* CaI$_{2}$/GaSe van der Waals heterostructure: r2SCAN+rVV10 binding energy 9.34 meV/Å², spacing 3.78 Å, interface dipole -0.0467 eV
* WSeTe/MoSSe van der Waals heterostructure: r2SCAN+rVV10 binding energy 17.8 meV/Å², spacing 3.78 Å, interface dipole -0.0918 eV
* Bi2Te3 on PtS2: r2SCAN+rVV10 binding energy 14.5 meV/Å², spacing 3.44 Å, interface dipole -0.158 eV
* Mo0.75W0.25Se2 on HfSe2: r2SCAN+rVV10 binding energy 15.6 meV/Å², spacing 3.49 Å, interface dipole -0.0502 eV